When YbRbO$_{2}$ (space group R$\bar{3}$m, No. 166) is calculated with DFT (r2SCAN), the magnetic moment is 0.25 μB per atom.
We ran DFT (r2SCAN) on La3NiAs5 (space group P63/mcm) and found that its magnetic moment is 0.00 μB per atom.
When Ni$_{3}$Ca$_{2}$As$_{4}$ (space group P4mm, No. 99) is calculated with DFT (r2SCAN), the magnetic moment is 0.00 μB per atom.
When CuCsF$_{4}$ (space group P4/mbm, No. 127) is calculated with DFT (r2SCAN), the magnetic moment is 0.00 μB per atom.
When K$_{3}$SbS$_{3}$ (potassium trithioantimonate(III)) (space group R3c, No. 161) is calculated with DFT-PBE, the magnetic moment is 0.00 μB per atom.
When SrMgTl (space group Imm2) is calculated with DFT (r2SCAN), the magnetic moment is 0.00 μB per atom.
When SrLaCuCoO5 (space group Pmm2) is calculated with DFT (r2SCAN), the magnetic moment is 0.00 μB per atom.
When Ir$_{3}$ZrB (space group Pm$\bar{3}$m, No. 221) is calculated with DFT (r2SCAN), the magnetic moment is 0.00 μB per atom.
We ran DFT (r2SCAN) on Ga$_{3}$NiSc$_{3}$Ge$_{2}$ (space group P$\bar{6}$2m, No. 189) and found that its magnetic moment is 0.00 μB per atom.
We ran DFT-PBE on SnFeSe$_{2}$ (space group P2$_{1}$/m, No. 11) and found that its magnetic moment is 0.00 μB per atom.
When ordered Zr$_{0.5}$Ti$_{0.5}$Cu (space group P3m1, No. 156) is calculated with DFT (r2SCAN), the magnetic moment is 0.00 μB per atom.
When Pt$_{2}$Sb (space group I4/mcm, No. 140) is calculated with DFT (r2SCAN), the magnetic moment is 0.00 μB per atom.